rev-vdW-DF2 gives gaseous Ti(C7H7)(C5H4Me) (C7H7 has SMILES C1=CC=C[CH-]C=C1) (from the crystal with space group P21/c, 4 formula units per primitive cell, hypothetical packing copied from the Zr analogue) a lowest harmonic wavenumber of 5 cm-1.
rev-vdW-DF2 gives gaseous W(C2HF6P)(CO)5 (C2HF6P has SMILES FC(F)(F)PC(F)(F)F) (from the crystal structure (P-1, Z = 2, primitive cell)) a lowest harmonic wavenumber of 5 cm-1.